Calculated properties

At the RPBE//r²SCAN+rVV10 level, the etch step (*Si)2(*SiF)SiF → the surface without it + SiF2(g) (SiF2 leaving, with its neighbour's F; biaxially strained by +2%) on (2×1) Si(100) with one fluorine atom chemisorbed on each atom of the surface dimers (1.23 nm² supercell) (remark: r2SCAN+rVV10 missed its lab check on barriers; for the first to leave a perfect terrace) shows an activation barrier of 4.38 eV, an activation barrier in the backward direction from an intermediate of 0.34 eV and an overall activation barrier including desorption (largest uphill energy difference from any state to a later one) of 4.38 eV. According to rev-vdW-DF2, the band of the antisymmetric N-C stretch of CH3 bonded to N (mixed with the rock of CH3 bonded to N; 3 modes per cell) at the reacting site before the step O-Mo(NMe2)3* → O-MoH(NMe2)2* + MeN=CH2 (earlier: Mo(NMe2)4 binds at O-H and loses NMe2 as HNMe2) on α-cristobalite SiO2(101) with 4.9 single silanols per nm² (1.6 nm² cell) has an avg. bond length (stretching bonds) of 1.464 Å.